Computed values

Task: estimate the r²SCAN+rVV10//rev-vdW-DF2 result for CH₂CHCO(a) → CHCHCO(a) + H(a) on the Rh(111) facet (remark: not checked against measurements; the slab's lower magnetic state isn't used).
Answer: reaction energy relative to isolated adsorbed species, without coadsorbate interactions -0.14 eV

Task: estimate the a collision-limit estimate on r²SCAN-D4//PBE0-D3(BJ) result for the gas-phase reaction Zr(NMe2)3(OEt) → Zr(NMe2)2(OEt) + NMe2 (remark: not checked against measurements).
Answer: log10 of the upper limit to the high-pressure-limit rate constant (s⁻¹) at 200 °C -18.1, log10 of the upper limit to the high-pressure-limit rate constant (s⁻¹) at 300 °C -11.6 and log10 of the upper limit to the high-pressure-limit rate constant (s⁻¹) at 400 °C -7.0

Q: What does ωB97M-V/SMD//B3LYP-D4 with no outer waters give for [VF₇]²⁻ in aqueous solution (pent. bipyramidal, mult. = 1)?
A: The lowest Wiberg index of any vanadium–fluorine bond is 0.62 and the largest WBI among the V–F bonds is 0.74.

Q: What does r²SCAN+rVV10 on rescaled rev-vdW-DF2 geometries give for one chlorine atom incorporated on the nickel sublattice of NiSi at 3.3 Å below the Ni/Si-terminated (010) face (lattice parameters b < a < c) (remark: the same calculation in rev-vdW-DF2 missed its lab check on pure metals; metastable, as a structure with a displaced host atom lies lower)?
A: The substitution energy with Cl referenced to HCl(g) − ½ H₂(g) and Ni to ferromagnetic bulk Ni is 5.26 eV and the impurity segregation energy, E(this site) − E(same site type 5.0 Å deep) is -0.33 eV.

Q: What does r2SCAN give for interstitial hydrogen neighboring a native oxygen interstitial in monoclinic zirconium dioxide (charge -1, C1 symmetry, atom: the defect's O, with 1 H, 3 Zr and 6 O as neighbours)?
A: The largest eigenvalue of the on-site force-constant matrix (all other atoms held fixed) is 55.3 eV/Å², the on-site force constant along the intermediate principal axis (all other atoms fixed) is 18.6 eV/Å² and the minimum principal value of the onsite force-constant tensor Φii (all other atoms clamped) is 10.3 eV/Å².

Task: estimate the dielectric-dependent range-separated hybrid r²SCAN result for isolated K adatom on an unsupported 1T-SnS₂ monolayer (remark: a shallow level, mostly set by the cell's size; depends on the cell's size; such values missed their lab check).
Answer: (1+/0) defect level above the top of the valence band 2.73 eV, (1+/0) defect level below the bottom of the conduction band 0.86 eV and ε(+1/0) vs. vacuum -5.30 eV

Task: estimate the LAK result for cubic intermetallic LuRu (Pm-3m, no. 221) (remark: not checked against measurements).
Answer: Fermi surface area (both spin channels included) 41.8 Å⁻², ⟨vF⟩ 8.02 ×10⁵ m/s and N(EF) 0.662 states/(eV atom)

Task: estimate the transition-state theory on optB88-vdW//r²SCAN+rVV10 result for Mo(CO)6 adsorbed on a full inhibitor layer of hexanethiol (bound by HexSH → C6H13* + S* + ½ H2; 2.6 per nm²), less one molecule per cell, on clean molybdenum (110) surface (slab cell with a surface area of 1.54 nm²) (remark: not checked against measurements; the adsorbed molecule has taken so much charge that it has all but reacted; with estimated vibrations).
Answer: Arrhenius Ea for molecular desorption at 250 °C 4.39 eV, lg(k_des/s⁻¹), molecular desorption, T = 150 °C -31.8, lg(k_des/s⁻¹), molecular desorption, T = 250 °C -21.8 and lg(k_des/s⁻¹), molecular desorption, T = 350 °C -15.0

Q: What does r²SCAN+rVV10 give for SiMe2Cl2 adsorbed on hydroxylated monoclinic HfO2(-111), with 2.3 terminal OH and 2.3 bridging OH per nm² (coverage 0.76 per nm², intact) (remark: partly dissociated, with a bond stretched by over 18%; at best metastable, as a reacted form is lower in r2SCAN+rVV10)?
A: The sum of the net atomic Bader charges over the adsorbate is 0.09 e and the vacuum level shift ΔE_vac due to adsorption is 0.07 eV.

Task: estimate the ωB97M-V//ωB97X-D3(BJ) result for the gas-phase dissociation Co(MeCp)⁺ → Co⁺ + MeCp (remark: not checked against measurements; unsure, as CCSD(T) disagrees).
Answer: energy change on dissociation at 0 K 3.62 eV

Q: What does LAK on r²SCAN geometries give for an O atom (bonded to 4 In; 3.79 Å from the defect) at an O vacancy holding one H (charge +1; as H on metal; the missing O was bonded to 4 In; nearest metals In at 1.8 Å, In at 2.6 Å, In at 2.6 Å, In at 3.6 Å and In at 3.6 Å) in In₂O₃ in the amorphous state (remark: such values missed their lab check; a learned potential made the glass; includes a lasting rearrangement of the glass)?
A: The C_Q(¹⁷O) is 1.65 MHz.

Q: What does r2SCAN give for vacancy-assisted aluminum migration in hexagonal MoP (molybdenum phosphide) (P-6m2, no. 187) (Mo-site substitutional–vacancy pair, vacancy also on the Mo site) (remark: not checked against measurements; a structure wasn't relaxed in its final electronic state; a saddle isn't fully relaxed; activation energies built on it missed their lab check)?
A: The migration barrier within the (001) plane is 3.88 eV, the upper bound on the 3D migration barrier is 5.51 eV and the energy of the highest solute–vacancy exchange transition state above the lowest-energy solute–vacancy pair is 0.55 eV.

Task: estimate the r²SCAN+rVV10 result for the etch step ClF3(g) → ClF2 (near the surface, with no covalent bond to it) + F (on 1 C), where the ClF2 is held as an anion (ClF3 breaking its Cl-F bond) on free sheet of graphene (A = 1.30 nm² per surface cell) (remark: not checked against measurements).
Answer: ΔE‡ relative to the initial state 0.31 eV, transition-state energy vs. reactants at infinite separation -0.11 eV and energy barrier for the back reaction 0.50 eV

Task: estimate the harmonic transition-state theory on RPBE//rev-vdW-DF2 result for H abstraction from adsorbed AlH₂(N(CH₃)₂), giving AlH(N(CH₃)₂)* + H*, on Al/Rh-terminated RhAl(110).
Answer: log10 of the forward rate coefficient in s⁻¹ at 200 °C 12.9, log10 of the forward rate coefficient in s⁻¹ at 300 °C 12.9, log10 of the forward rate coefficient in s⁻¹ at 400 °C 13.0, log10(k_rev/s⁻¹) at 300 °C, per site at unit coverages 12.0 and log10 of the probability of reaction per surface impingement from the gas at 300 °C 0.0

Task: estimate the r2SCAN result for hydrogen interstitial defect in amorphous In-Ga-Zn oxide of metal composition In:Ga:Zn = 2:1:2 (S5 (161-atom structural model)) (remark: a learned potential made the glass; not checked against measurements; the RPA puts such levels lower in energy; the trap may ionise in a larger cell).
Answer: thermodynamic (+1/-1) level measured downwards from the conduction band minimum, with the site optimized separately for each charge state -1.13 eV

Task: estimate the HSE06 result for an O vacancy near the interface of amorphous SiO2 on amorphous InGaZnO4 (1.2 Å into the amorphous InGaZnO4 from interface 2) (remark: one site in one model; one charge is only metastable; the glass itself may hold the carrier; an unsure charge correction; this method missed its lab check).
Answer: E(0/-1) − EV, with EV of amorphous InGaZnO₄ 3.51 eV and E(0/-2) − EV, with EV of amorphous InGaZnO₄ 3.05 eV

Task: estimate the ωB97M-V without VV10//ωB97X-D3(BJ) result for gaseous CrO2H2 (name: dihydridodioxochromium).
Answer: μ_tot 2.08 D

Task: estimate the r²SCAN on r²SCAN+rVV10 geometries result for the reaction Si-O + HBr → Si-Br + H-O of one molecule with one Si-O bond in methyl-terminated OSG (SiCOH) with Me/Si = 1.0 (Si₂₂C₂₂O₃₃H₆₆ cell) (at one 1.64 Å bond picked for a low transition state, with the attacked Si bonded to O at 1.61, O at 1.64, O at 1.64 and C at 1.84 Å, and the leaving O to 2 Si at an angle of 127° to the bond) (remark: the same calculation in r2SCAN+rVV10 missed its lab check on reaction energies; the glass is a bond-switching model).
Answer: ΔE_rxn (vs. free molecule + empty glass, negative = favourable) 0.48 eV

Task: estimate the r²SCAN+rVV10//rev-vdW-DF2 result for CH₃/Al₃Ta(110) (Al-terminated) (remark: the same calculation in rev-vdW-DF2 missed its lab check on binding energies).
Answer: harmonic free energy of adsorption at 10 Pa and 200 °C -0.79 eV, harmonic free energy of adsorption at 10 Pa and 300 °C -0.58 eV and harmonic free energy of adsorption at 10 Pa and 400 °C -0.36 eV

Task: estimate the rev-vdW-DF2 result for solid Gd(C12H22NO2)3 (C12H22NO2 has SMILES CCC(C=C([O-])C(C)(C)C)=NCCOC) (molecular crystal, space group P-1, 2 formula units per primitive cell, hypothetical packing copied from the Nd analogue).
Answer: ρ 1.352 g/cm3

Task: estimate the HSE06-D3(BJ)//r²SCAN+rVV10 result for the reaction PCl3 → PCl2* + Cl* on Ge(100)-(2×1):H with one H per dimer atom (slab cell with a surface area of 1.28 nm²) (remark: r2SCAN+rVV10 missed its lab check on barriers; a lower path may exist; a structure isn't fully relaxed; other bonds change too; the saddle may be that of another motion).
Answer: ETS − EIS, with the adsorbed state as initial state (IS) 2.37 eV and ETS − E(separated reactants) 1.90 eV

Q: What does HSE06 on r²SCAN geometries give for an O atom (bonded to 2 In and 1 Zn at 1.93 to 2.09 Å) in a-InGaZnO (In:Ga:Zn = 3:1:2) (non-defective cell, melt-quench realization 2) (remark: such values missed their lab check; a learned potential made the glass)?
A: The C_Q(¹⁷O) is 5.41 MHz.

Task: estimate the HSE06 on r²SCAN+rVV10 geometries result for a freestanding Hf₀.₅Zr₀.₅O₂ membrane with (001) faces and 6 cation layers, derived from the polar oIII polymorph (Pca2_1) (polar axis along [001], Hf and Zr ordered in alternate layers, 1×2 supercell, OH⁻ and H⁺ adsorbed on the positive and negative faces respectively, 2 of each per 53 Å²) (remark: not checked against measurements; rough, as the bare film leaves this phase).
Answer: H₂O uptake energy of the bare film, normalised to the number of charge pairs placed on its faces (negative if favourable) -0.976 eV

Q: What does HISS + transition-state theory with r²SCAN prefactors give for hydrogen interstitial defect in a-Ga-Zn-O, Ga/Zn = 5/1 (S2 (174-atom structural model)) (remark: a learned potential made the glass; the activation energy is too high, to judge by measurements)?
A: The Arrhenius Ea of defect diffusivity D, charge +1, 100–400 °C is 0.98 eV and the log10 of the frequency factor D0 for diffusion in cm²/s, charge +1, 100–400 °C is -2.1.

Task: estimate the HSE06-D3(BJ)//r²SCAN+rVV10 result for the reaction PH3(g) → PH2* + H* (dissociative adsorption; PH2 goes to the Ge atom and H to the P atom) at the two atoms of one dimer (bare Ge and bare P) on bare Ge(001)-2×1 surface (lateral cell area of 2.56 nm²) (remark: r2SCAN+rVV10 missed its lab check on barriers; its electronic state is in doubt; the adsorbed state is at another site).
Answer: surface reaction barrier from the adsorbed reactant, E_act 1.12 eV

Q: What does RPBE//r²SCAN+rVV10 give for the reaction Hf* + 4 F* + 3 HI(g) → Hf vacancy + HfFI3(g) + 3 HF(g) at a top Hf atom (originally bonded to 6 F) on (100)-oriented HfF₄ surface (A = 1.52 nm² per surface cell) (remark: r2SCAN+rVV10 missed its lab check on which materials etch)?
A: The overall reaction energy per removed atom is 1.90 eV.

Q: What does HSE06 on r²SCAN geometries give for an In atom (neighbours O at 2.14, 2.14, 2.16, 2.18 and 2.24 Å; nearest metal Zn at 3.08 Å; 2.29 Å from the defect) at an O vacancy (charge +1; the missing O was bonded to 2 In, 1 Ga and 1 Zn; nearest metals Ga at 1.9 Å, Zn at 2.0 Å, In at 2.2 Å, In at 2.3 Å and Ga at 3.7 Å) in InGaZnO₄ quenched into the amorphous state at 270 K ps⁻¹ (remark: a learned potential made the glass; it may ionize in a larger cell; this form is never the stable one in HSE06)?
A: The atomic s spin population ρs in the PAW sphere is 0.034 electrons, the p-electron spin moment of the atom within its PAW sphere is 0.009 electrons and the local d spin magnetization in the PAW sphere is 0.003 electrons.

Q: What does RPBE//rev-vdW-DF2 give for the reaction cyclo[C(CHC)CCCHCH]* → CCHCHC(C)CHC* on Ru(0001) (remark: not checked against measurements)?
A: The reaction energy relative to isolated adsorbed species, without coadsorbate interactions is -0.79 eV.

Q: What does r2SCAN give for interstitial cobalt in c-boron nitride (in the lowest-energy configuration along its migration path) (remark: a rival form or path lies close; not checked against measurements)?
A: The minimum principal component of the elastic dipole tensor for q = 0 (positive = expansive) is 17.8 eV, the middle principal value of the elastic dipole tensor Pij at q = 0 (positive = expands the crystal) is 51.4 eV and the maximum eigenvalue of the elastic dipole tensor Pij for q = 0 (positive = expansive) is 51.4 eV.

Q: What does r²SCAN + harmonic transition-state theory give for host-network oxygen near the interface of a-In₃GaZn₂O₈ covered by a-Al₂O₃ (0.1 Å into the amorphous In3GaZn2O8 from interface 1, total charge +1, reaction: O-H → H on another O, sought towards the channel's middle) (remark: one path at one site in one model; only H's modes are counted; no tunnelling; not checked against measurements)?
A: The kf,H/kf,D at 125 °C is 3.5, the kf,H/kf,D at 400 °C is 2.2, the deuterium kinetic isotope effect (kH/kD) for the backward reaction at 125 °C is 3.5 and the deuterium kinetic isotope effect (kH/kD) for the backward reaction at 400 °C is 2.3.

Task: estimate the harmonic transition-state theory on optB88-vdW//rev-vdW-DF2 result for the reaction CHOH* → CH* + OH* on Mo/N-terminated β-Mo2N(001) (remark: the same calculation in rev-vdW-DF2 missed its lab check on barriers; the saddle has no imaginary mode on a rigid slab).
Answer: log10(k_rev/s⁻¹) at 300 °C, per site at unit coverages -4.2

Q: What does DLPNO-CCSD(T)/CBS//B3LYP-D4 plus ωB97M-V/SMD solvation give for the aqueous-phase H₂O₂ oxidation of the SiH(SiH₃)(OH)-SiH₃ cluster model of Si at its Si-Si bond (concerted oxidation with 3 additional explicit waters, etchant concentration 1 mol L⁻¹) (remark: this method missed its lab check)?
A: The free energy of the pre-reaction complex with respect to the isolated reactants at 25 °C is 27.9 kJ mol⁻¹, the Gibbs energy of the transition state relative to the separated reactants (2 Si-O bonds form, Si-Si breaks, O-O breaks and 2 H transfers, 25 °C) is 106.5 kJ/mol and the relative free energy of the product complex (PC) at 25 °C, with the sum of the isolated reactants set to zero is -515.0 kJ mol⁻¹.